Calculated properties

Calculations on HCHO(ads) → HCO(ads) + H(ads) on Ru(0001) with 1.3 nm⁻² of preadsorbed 2,3-dimethylbutadiene (1.59 nm² cell, dmbd: 2,3-dimethylbutadiene) with RPBE//rev-vdW-DF2 (remark: any barrier to entering the layer is left out) yield an energy of the activated complex relative to the reactant in the gas phase of -0.38 eV.

With optB88-vdW//rev-vdW-DF2, we obtain for the loss of one Cl atom from adsorbed MoOCl$_{4}$ to the Mo(321) surface, leaving MoOCl$_{3}$* and Cl*, at a CO precoverage of 7.2 per nm² (1.11 nm² cell) (remark: the same calculation in rev-vdW-DF2 missed its lab check on clean surfaces' barriers; the layer rearranges into a higher form than its reference, and a lower one may exist; any barrier to entering the layer is left out) an energy of the activated complex relative to the reactant in the gas phase of -4.26 eV.

With r²SCAN+rVV10//rev-vdW-DF2, we obtain for the reaction Al(CH3)3* → Al(CH3)2* + CH3* on Al/Ni-terminated NiAl(110) precovered with 1.2 dmap per nm² (1.64 nm² cell, dmap: 1-dimethylamino-2-propoxide) (remark: the same calculation in rev-vdW-DF2 missed its lab check on clean surfaces' barriers; counts from the reactant's rearranged layer; the top may be too high, as its layer is in a higher form than the reactant's; the search may have missed a lower arrangement of the layer) an energy of the activated complex relative to the reactant in the gas phase of -0.91 eV.

With optB88-vdW//rev-vdW-DF2, we obtain for the reaction Rh(MeCp)(chd)* → Rh(chd)* + (MeCp)* on Rh(111) precovered with 1.3 (MeCp) per nm² (1.57 nm² cell, chd: 1,3-cyclohexadiene) (remark: the same calculation in rev-vdW-DF2 missed its lab check on clean surfaces' barriers; any barrier to entering the layer is left out; the saddle is mainly another motion than the bond's breaking) an energy of the activated complex relative to the reactant in the gas phase of -0.48 eV.

With RPBE//rev-vdW-DF2, we obtain for the reaction SiClF3* → SiClF2* + F* on Si-terminated HfSi(210) (axes b < c < a) (remark: DFT didn't follow the whole path) an energy of the activated complex relative to the reactant in the gas phase of 0.54 eV.

With RPBE//rev-vdW-DF2, we obtain for the reaction RuF5* → RuF4* + F* on Al-terminated RuAl(100) precovered with 5.6 CH3 per nm² (1.07 nm² cell) (remark: the layer rearranges into a higher form than its reference, and a lower one may exist; any barrier to entering the layer is left out) an energy of the activated complex relative to the reactant in the gas phase of -4.93 eV.

Calculations on HF* dissociation to F* + H* on Si-terminated tetragonal WSi$_{2}$(112) at a preadsorbed F density of 16.9 nm⁻² (1.24 nm² cell) with rev-vdW-DF2 (remark: this method missed its lab check on clean surfaces' barriers; the layer has a lower arrangement that the search missed; the surface itself rearranges; may include a further rebuilding of the surface) yield an energy of the activated complex relative to the reactant in the gas phase of 0.66 eV and a transition-state energy relative to that on the clean surface, both referenced to the gas phase of 0.57 eV.

With rev-vdW-DF2, we obtain for HCOOH* → COOH* + H* on Cp-precovered Ir(211) (1.6 Cp/nm²) (1.82 nm² cell) (remark: this method missed its lab check on clean surfaces' barriers; any barrier to entering the layer is left out) an energy of the activated complex relative to the reactant in the gas phase of -0.90 eV.

With optB88-vdW//rev-vdW-DF2, we obtain for the reaction H2* → 2 H* on Si-terminated tetragonal MoSi2(112) precovered with 8.1 Cl per nm² (1.24 nm² cell) (remark: the same calculation in rev-vdW-DF2 missed its lab check on clean surfaces' barriers; the layer has a lower arrangement that the search missed; the surface itself rearranges; counts from the reactant's rearranged layer; may include a further rebuilding of the surface; DFT didn't follow the whole path) an energy of the activated complex relative to the reactant in the gas phase of 0.84 eV.

With rev-vdW-DF2, we obtain for the dissociation of adsorbed SiCl$_{2}$ into adsorbed SiCl and Cl on the C-covered, Si-terminated Mo$_{3}$Si(110) surface (8.9 C nm⁻²) (1.35 nm² cell) (remark: this method missed its lab check on clean surfaces' barriers; the saddle has no imaginary mode on a rigid slab; the surface itself rearranges; may include a further rebuilding of the surface; any barrier to entering the layer is left out) an energy of the activated complex relative to the reactant in the gas phase of -1.49 eV.

With rev-vdW-DF2, we obtain for the reaction SiH3N(CH3)2* → N(CH3)2* + SiH3* on Si-terminated TaSi2(10-12) precovered with 7.9 Br per nm² (1.53 nm² cell) (remark: this method missed its lab check on clean surfaces' barriers; the layer has a lower arrangement that the search missed; the saddle has no imaginary mode on a rigid slab; the surface itself rearranges; the layer rearranges into a higher form than its reference, and a lower one may exist; may include a further rebuilding of the surface; a lower path, on which other bonds change too, may exist) an energy of the activated complex relative to the reactant in the gas phase of 3.07 eV.

Calculations on Nb(CH$_{3}$)$_{3}$Cl$_{2}$* → Nb(CH$_{3}$)$_{2}$Cl$_{2}$* + CH$_{3}$* on Cl-precovered, Si-terminated NbSi$_{2}$(10-12) (7.8 Cl/nm²) (1.53 nm² cell) with optB88-vdW//rev-vdW-DF2 (remark: the same calculation in rev-vdW-DF2 missed its lab check on clean surfaces' barriers; the layer has a lower arrangement that the search missed; the surface itself rearranges; any barrier to entering the layer is left out; DFT didn't follow the whole path) yield an energy of the activated complex relative to the reactant in the gas phase of 0.07 eV.

Calculations on the reaction AlH(CH3)2* → Al(CH3)2* + H* on Al/Ir-terminated IrAl(110) precovered with 7.8 CH3 per nm² (1.02 nm² cell) with RPBE//rev-vdW-DF2 (remark: the surface itself rearranges; the layer rearranges into a higher form than its reference, and a lower one may exist; any barrier to entering the layer is left out) yield an energy of the activated complex relative to the reactant in the gas phase of 1.94 eV.

Calculations on the reaction Ti(N(CH3)2)2Cl2* → Ti(N(CH3)2)Cl2* + N(CH3)2* on Si-terminated C54-TiSi2(111) precovered with 7.3 CH3 per nm² (1.36 nm² cell) with r²SCAN+rVV10//rev-vdW-DF2 (remark: the same calculation in rev-vdW-DF2 missed its lab check on clean surfaces' barriers; the layer has a lower arrangement that the search missed; the surface itself rearranges; counts from the reactant's rearranged layer; the top may be too high, as its layer is in a higher form than the reactant's; may include a further rebuilding of the surface; a lower path, on which other bonds change too, may exist) yield an energy of the activated complex relative to the reactant in the gas phase of 2.88 eV.

With rev-vdW-DF2, we obtain for the reaction H$_{2}$* → 2 H* on Co/Si-terminated CoSi(100) precovered with 8.5 Cl per nm² (1.17 nm² cell) (remark: this method missed its lab check on clean surfaces' barriers; the surface itself rearranges; any barrier to entering the layer is left out) an energy of the activated complex relative to the reactant in the gas phase of 0.10 eV.

Calculations on the reaction Ni(tmeda)Cl2* → Ni(CH3N(CH2)CH2CH2N(CH3)CH3)Cl2* + H* on Ni/Si-terminated NiSi(111) precovered with 7.8 Ni per nm² (1.54 nm² cell, tmeda: tetramethylethylenediamine) with rev-vdW-DF2 (remark: this method missed its lab check on clean surfaces' barriers) yield an energy of the activated complex relative to the reactant in the gas phase of -1.70 eV.

With optB88-vdW//rev-vdW-DF2, we obtain for the reaction H2* → 2 H* on Al-terminated Al3Ti(110) precovered with 8.6 I per nm² (1.4 nm² cell) (remark: the same calculation in rev-vdW-DF2 missed its lab check on clean surfaces' barriers; the layer has a lower arrangement that the search missed; the surface itself rearranges; counts from the reactant's rearranged layer; the top may be too high, as its layer is in a higher form than the reactant's; the search may have missed a lower arrangement of the layer; may include a further rebuilding of the surface; a lower path may have been missed; DFT didn't follow the whole path) an energy of the activated complex relative to the reactant in the gas phase of 1.32 eV.

With rev-vdW-DF2, we obtain for the reaction Ni(CH2CHCH2)2* → Ni(CH2CHCH2)(CH2CCH2)* + H* on Ni-terminated δ-Ni2Si(100) (axes b < a < c) precovered with 4.8 I per nm² (1.05 nm² cell) (remark: this method missed its lab check on clean surfaces' barriers; the barrier may be too high, as the path starts above the reactants' lowest state; the layer rearranges into a higher form than its reference, and a lower one may exist) an energy of the activated complex relative to the reactant in the gas phase of 0.37 eV.